Computed values

Calculations on an adlayer of HfCp on Hf/N-terminated HfN(100) (surface cell area 1.54 nm²) with rev-vdW-DF2 yield a Φ at 0.6 adsorbates per nm² of 3.29 eV, an average Bader charge per adsorbate at a coverage of 0.6 nm⁻² of 0.21 e, a Φ at 2.6 adsorbates per nm² of 3.20 eV, an average Bader charge per adsorbate at a coverage of 2.6 nm⁻² of 0.14 e, a Φ at 3.9 adsorbates per nm² of 2.99 eV and an average Bader charge per adsorbate at a coverage of 3.9 nm⁻² of 0.09 e.
With RPBE on rescaled r2SCAN geometries, we obtain for a substrate-free layer, 0.78 nm thick, parallel to the (101̄0) plane of TaSi₂ in P6₂22 (atomic layers: 11, termination: Si on both faces, as-cut spacing to next Si layer: 0.66 Å) (remark: this method missed its lab check on elements' work functions) a workfunction ϕ of 4.40 eV.